First-principles data

LAK on r²SCAN geometries predicts that a Zn atom (bonded to 4 O at 1.91 to 1.97 Å) in amorphous In-Ga-Zn-O (In:Ga:Zn = 2:1:3) (defect-free, quenched sample 4) (remark: such values missed their lab check; a learned potential made the glass) has a quadrupole coupling C_Q of ⁶⁷Zn of -20.7 MHz.
HSE06 on r²SCAN geometries predicts that a Zn atom (neighbours O at 1.92, 1.92 and 1.93 Å; H at 1.70 Å; nearest metal In at 2.97 Å; 1.7 Å from the defect) at interstitial H (charge -1; as H on metal; nearest metals Zn at 1.7 Å, In at 1.9 Å, In at 2.3 Å, In at 3.1 Å and In at 3.4 Å) in amorphous oxide of In and Zn in the atomic ratio 5:1 (remark: such values missed their lab check; a learned potential made the glass; usually not the lowest form at this charge) has a quadrupole coupling C_Q of ⁶⁷Zn of 19.1 MHz and a field-gradient asymmetry η of 0.26.
LAK on r²SCAN geometries gives a Zn atom (bonded to 4 O at 1.85 to 2.04 Å) in amorphous oxide of In and Zn in the atomic ratio 1:5 (defect-free, quenched sample 3) (remark: such values missed their lab check; a learned potential made the glass; the sign means little, as η is near 1) a quadrupole coupling C_Q of ⁶⁷Zn of -23.0 MHz.
HSE06 on r²SCAN geometries gives a Zn atom (bonded to 4 O; 3.15 Å from the defect) at an O vacancy (charge +2; the missing O was bonded to 4 In; nearest metals In at 2.3 Å, In at 2.5 Å, In at 2.7 Å, In at 2.8 Å and Zn at 3.1 Å) in amorphous oxide of In and Zn in the atomic ratio 1:1 (remark: such values missed their lab check; a learned potential made the glass; includes a lasting rearrangement of the glass) a quadrupole coupling C_Q of ⁶⁷Zn of 25.7 MHz.
LAK on r²SCAN geometries gives a Zn atom (bonded to 4 O at 1.94 to 2.03 Å) (the lower in coupling of 2 such) in amorphous oxide of Ga and Zn in the atomic ratio 1:5 (defect-free, quenched sample 5) (remark: such values missed their lab check; a learned potential made the glass) a quadrupole coupling C_Q of ⁶⁷Zn of 18.6 MHz.
r²SCAN with semicore states predicts that a Zn atom (bonded to 5 O at 2.01 to 2.26 Å) in amorphous oxide of In and Zn in the atomic ratio 1:2 (defect-free, quenched sample 7) (remark: such values missed their lab check; a learned potential made the glass) has a quadrupole coupling C_Q of ⁶⁷Zn of 16.5 MHz.
DFT (r2SCAN) gives a Zn atom (bonded to 4 O; 2.53 Å from the defect) at an O vacancy with one H 3.4 Å away (charge -1; as H on metal; the missing O was bonded to 4 Zn; the metals nearest to the vacant site are In at 1.8 Å, Zn at 1.9 Å, Zn at 1.9 Å, Zn at 2.7 Å and Zn at 3.1 Å) in amorphous oxide of In and Zn in the atomic ratio 1:3 (remark: such values missed their lab check; a learned potential made the glass; it may ionize in a larger cell; metals trap two of the electrons, and in HSE06 such forms are almost never as stable as charge +1) a quadrupole coupling C_Q of ⁶⁷Zn of 32.9 MHz and a field-gradient asymmetry η of 0.64.
LAK on r²SCAN geometries gives a Zn atom (bonded to 4 O at 1.93 to 2.09 Å) in amorphous oxide of Ga and Zn in the atomic ratio 1:2 (defect-free, quenched sample 4) (remark: such values missed their lab check; a learned potential made the glass) a quadrupole coupling C_Q of ⁶⁷Zn of 37.8 MHz.
HSE06 on r²SCAN geometries predicts that a Zn atom (bonded to 4 O; 3.67 Å from the defect) at an O vacancy (charge +2; the missing O was bonded to 2 Ga and 1 Zn; nearest metals Ga at 1.9 Å, Zn at 2.6 Å, Ga at 2.6 Å, Ga at 3.3 Å and Zn at 3.4 Å) in amorphous In-Ga-Zn-O (In:Ga:Zn = 1:3:2) (remark: such values missed their lab check; a learned potential made the glass) has a quadrupole coupling C_Q of ⁶⁷Zn of -18.4 MHz.
DFT (r2SCAN) predicts that a Zn atom (bonded to 4 O; 3.60 Å from the defect) at interstitial H (charge -1; as H on metal; nearest metals Zn at 1.7 Å, In at 1.9 Å, Zn at 2.2 Å, Zn at 3.3 Å and In at 3.5 Å) in amorphous In-Ga-Zn-O (In:Ga:Zn = 5:1:6) (remark: such values missed their lab check; a learned potential made the glass; usually not the lowest form at this charge) has a quadrupole coupling C_Q of ⁶⁷Zn of 26.0 MHz and a field-gradient asymmetry η of 0.63.
HSE06 on r²SCAN geometries gives a Zn atom (neighbours O at 1.87, 1.92, 1.94 and 2.46 Å; nearest metal Ga at 2.82 Å; 2.81 Å from the defect) at interstitial H (charge +1; as a hydroxyl; nearest metals Ga at 2.3 Å, Ga at 2.5 Å, Ga at 2.5 Å, Ga at 2.7 Å and Zn at 2.8 Å) in amorphous oxide of Ga and Zn in the atomic ratio 2:1 (remark: such values missed their lab check; a learned potential made the glass; includes a lasting rearrangement of the glass) a quadrupole coupling C_Q of ⁶⁷Zn of 43.7 MHz and a field-gradient asymmetry η of 0.60.
HSE06 on r²SCAN geometries predicts that a Zn atom (bonded to 4 O; 2.24 Å from the defect) at an O vacancy (charge +2; the missing O was bonded to 1 Ga and 3 Zn; nearest metals Zn at 2.2 Å, Zn at 2.3 Å, Zn at 2.3 Å, Ga at 2.7 Å and Zn at 3.2 Å) in amorphous In-Ga-Zn-O (In:Ga:Zn = 1:1:2) (remark: such values missed their lab check; a learned potential made the glass) has a quadrupole coupling C_Q of ⁶⁷Zn of 48.4 MHz.
LAK on r²SCAN geometries predicts that a Zn atom (bonded to 4 O at 1.93 to 2.05 Å) in amorphous oxide of In and Zn in the atomic ratio 2:1 (defect-free, quenched sample 4) (remark: such values missed their lab check; a learned potential made the glass) has a quadrupole coupling C_Q of ⁶⁷Zn of 21.4 MHz.
LAK on r²SCAN geometries gives a Zn atom (neighbours O at 1.99, 2.03, 2.04 and 2.21 Å; H at 1.66 Å; nearest metal In at 2.99 Å; 1.66 Å from the defect) at an O vacancy holding one H (charge -1; as H on metal; the missing O was bonded to 3 In and 1 Zn; nearest metals In at 1.6 Å, In at 2.0 Å, Zn at 2.1 Å, In at 2.7 Å and In at 3.4 Å) in amorphous In-Ga-Zn-O (In:Ga:Zn = 5:1:3) (remark: such values missed their lab check; a learned potential made the glass; it may ionize in a larger cell; metals trap two of the electrons, and in HSE06 such forms are almost never as stable as charge +1) a quadrupole coupling C_Q of ⁶⁷Zn of 13.2 MHz and a field-gradient asymmetry η of 0.45.
LAK on r²SCAN geometries gives a Zn atom (bonded to 4 O; to 5 O without the defect; 3.66 Å from the defect) at an O vacancy holding one H (charge -1; as H on metal; the missing O was bonded to 1 In and 2 Ga; nearest metals Ga at 1.9 Å, Ga at 1.9 Å, Zn at 3.0 Å, Ga at 3.1 Å and Ga at 3.2 Å) in amorphous In-Ga-Zn oxide (In:Ga:Zn = 1:2:1) (remark: such values missed their lab check; a learned potential made the glass; it may ionize in a larger cell; metals trap two of the electrons, and in HSE06 such forms are almost never as stable as charge +1; includes a lasting rearrangement of the glass) a quadrupole coupling C_Q of ⁶⁷Zn of -19.6 MHz.
HSE06 on r²SCAN geometries predicts that a Zn atom (bonded to 4 O; 3.48 Å from the defect) at interstitial H (charge +1; as a hydroxyl; nearest metals Ga at 2.4 Å, Ga at 2.4 Å, Ga at 2.8 Å, Ga at 3.0 Å and Ga at 3.1 Å) in amorphous Ga-Zn oxide (Ga:Zn = 5:1) (remark: such values missed their lab check; a learned potential made the glass) has a quadrupole coupling C_Q of ⁶⁷Zn of 36.2 MHz.